Within LAK, ordered Sc0.75Al0.25N (space group No. 139) (-1% equibiaxial strain in (001)) (remark: doubtful) is found to have a mean electron mass of 0.29 m_e.
antifluorite disodium oxide was studied in PBEsol, where its mean electron mass equals 0.32 m_e.
ScInN2 (space group P4/mmm) was studied in SCAN, where its mean electron mass equals 0.14 m_e.
Within PBEsol, c-boron arsenide is found to have a mean electron mass of 0.30 m_e.
K2Sb2Al2O7 (space group P-3m1) was studied in rev-vdW-DF2, where its mean electron mass equals 0.70 m_e.
Zn2BeS3 (space group No. 156) was studied in LDA, where its mean electron mass equals 0.41 m_e.
Within PBEsol, sodium hexafluoroantimonate(V) (space group No. 225) (+1.5% strain applied along the [111] axis) is found to have a mean electron mass of 0.87 m_e.
AlBN2 (space group No. 115) (+1% equibiaxial strain in (110)) was studied in PBE, where its mean electron mass equals 0.42 m_e.